* am-InGaZnO₄, In atom (neighbours O at 2.16, 2.18, 2.23 and 2.24 Å; H at 1.85 Å; nearest metal Ga at 3.16 Å; 1.85 Å from the defect) at interstitial H (charge -1; as H on metal; nearest metals In at 1.8 Å, In at 1.9 Å, Ga at 3.1 Å, Ga at 3.2 Å and Zn at 3.4 Å): LAK ΔSCF on r2SCAN geometries (remark: not checked against measurements; a learned potential made the glass; usually not the lowest form at this charge; includes a lasting rearrangement of the glass; without the cell's charged background, about 0.2 eV higher per unit of positive charge) In 3d core-level binding energy shift relative to the In average in the defect-free film 0.12 eV